Simulation summary

Bi3 O1 Se3 [P63/m, no. 176], chlorine substitutional on oxygen (Cl_O), 1-in-4 replacement | r²SCAN | mean dopant-site bond length (CN = 3) 3.093 Å | volume change per atom -0.813 %